DFT results

Formula  Symmetry  System  Method  Remark  Result
Ni2Al3  P-3m1  free-standing 0.66 nm diameter [2-1-10] nanowire, 10 atoms per repeat, as Al6Ni4  r2SCAN  this method missed its lab check on elements' work functions  workfunction ϕ 4.32 eV
tantalum carbide (TaC)  Fm-3m, No. 225  freestanding NW (wire axis ∥ [110], D = 1.27 nm), 36 atoms per unit cell, composition Ta<sub>18</sub>C<sub>18</sub>  r2SCAN  this method missed its lab check on elements' work functions; magnetic here, unlike the bulk, perhaps spuriously  workfunction ϕ 4.68 eV
titanium disilicide (TiSi<sub>2</sub>)  Cmcm, No. 63  freestanding NW (wire axis ∥ [001], D = 1.51 nm), 45 atoms per unit cell, composition Ti<sub>15</sub>Si<sub>30</sub>  RPBE on rescaled r2SCAN geometries  this method missed its lab check on elements' work functions  workfunction ϕ 4.21 eV
Os<sub>2</sub>Al<sub>3</sub>  I4/mmm, No. 139  freestanding 0.22-nm-thick (110)-oriented thin film, thickness of 1 atomic plane  r2SCAN  this method missed its lab check on elements' work functions; magnetic here, unlike the bulk, perhaps spuriously  workfunction ϕ 4.90 eV
Pt<sub>2</sub>Al<sub>3</sub>  P-3m1, No. 164  freestanding NW (wire axis ∥ [0001], D = 0.62 nm), 10 atoms per unit cell, composition Al<sub>6</sub>Pt<sub>4</sub>  PBEsol on rescaled r2SCAN geometries  this method missed its lab check on elements' work functions; counted from a Fermi level inside its gap  workfunction ϕ 4.39 eV
initially bare NiSi(010), in the setting Pnma, whose b is the shortest axis, after adsorbing 3.5 O per nm²  -  1.13 nm² cell  RPBE//r2SCAN+rVV10  a rebuilt layer, which a real surface needn't reach; the starting surface has a lower form  vacuum level relative to the Fermi level 4.92 eV; work function change relative to the unmodified surface 0.38 eV
Al<sub>3</sub>Hf  I4/mmm, No. 139  freestanding NW (wire axis ∥ [001], D = 0.77 nm), Al3Ti-type (D022), 24 atoms per axial period, composition Al<sub>18</sub>Hf<sub>6</sub>  r2SCAN  this method missed its lab check on elements' work functions; partly reconstructed from the ideal cut; magnetic here, unlike the bulk, perhaps spuriously  workfunction ϕ 3.78 eV
nickel monoaluminide (NiAl)  Pm-3m, No. 221  freestanding NW (wire axis ∥ [110], D = 1.94 nm), 102 atoms per unit cell, composition Al<sub>51</sub>Ni<sub>51</sub>  RPBE on rescaled r2SCAN geometries  this method missed its lab check on elements' work functions  workfunction ϕ 4.32 eV
ScAl  Pm-3m, No. 221  freestanding NW (wire axis ∥ [110], D = 0.64 nm), 8 atoms per unit cell, composition Al<sub>4</sub>Sc<sub>4</sub>  PBEsol on rescaled r2SCAN geometries  this method missed its lab check on elements' work functions  workfunction ϕ 3.26 eV
initially clean Au(111) after adsorption of 4.6 O atoms per nm²  -  lateral cell area of 0.87 nm²  rev-vdW-DF2//r2SCAN+rVV10  a rebuilt layer, which a real surface needn't reach; r2SCAN+rVV10 missed its lab check on level shifts  vacuum level relative to the Fermi level 5.94 eV; work function change relative to the unmodified surface 0.50 eV
tantalum nitride (TaN)  Fm-3m, No. 225  freestanding 0.66-nm-thick (100)-oriented thin film, number of atomic layers N = 3  PBEsol on rescaled r2SCAN geometries  this method missed its lab check on elements' work functions  workfunction ϕ 3.51 eV